## InGaZnO4 (amorphous, low density, 5.53 g/cm³), In atom (bonded to 5 O; 3.38 Å from the defect) at an O vacancy holding two H (charge 0; as two H on metals; the missing O was bonded to 1 In and 2 Ga; nearest metals Ga at 1.6 Å, In at 2.2 Å, Ga at 2.5 Å, Zn at 2.9 Å and Ga at 3.6 Å)
r2SCAN meta-GGA results
remark: such values missed their lab check, which had only other elements; a learned potential made the glass
¹¹⁵In NMR quadrupolar coupling parameter C_Q: 160 MHz
η (EFG): 0.32